First-principles data

| Crystal | Space group | Case | Method | Remark | Single stable charge state of the dopant [e] |
|---|---|---|---|---|---|
| ordered In0.25Al0.75As | P-43m | Y_Al center, ordered alloy | r²SCAN with HSE06 band edges | - | 0.00 |
| Ga3AlP4 | P-43m | interstitial Pd, an ordered alloy | DD-RSH-CAM | a lower state may be missing; a further charge may be stable; this method missed its lab check | 0.00 |
| Ga7AlAs8 | F-43m | Sb on As's site, an ordered alloy, on the 16e site with 4 Ga neighbours at a mean 2.46 Å | HSE06 | - | 0.00 |
| ordered In0.5Al0.5P | P-4m2 | Y_In center | r²SCAN with HSE06 band edges | - | 0.00 |
| ordered Mg0.75Cd0.25Te | P-43m | Be_Cd center, ordered alloy | HSE06 | - | 0.00 |
| ordered GeSe0.75S0.25 | P-1 | Ba_Ge center, ordered alloy, Wyckoff position 2i with 1 S and 2 Se neighbors at an average distance of 2.53 Å | HSE06 | - | 0.00 |
| BiSbTe3 | P2/m | interstitial Pd, an ordered alloy | DD-RSH-CAM | a lower state may be missing; a further charge may be stable; this method missed its lab check | 0.00 |
| indium monoantimonide | - | Gd_In center | DD-RSH-CAM | this method missed its lab check | 0.00 |
| luzonite Ga0.75Al0.25As | - | Y_Al center, ordered alloy | HSE06 | - | 0.00 |
| Al4Sb3As | P-43m | Bi on As's site, an ordered alloy | DD-RSH-CAM | - | 0.00 |
| zinc telluride | - | Li_i center | r²SCAN+rVV10 with HSE06 band edges | the carriers may be the host's own; a lower state may be missing; a further charge may be stable | 1 |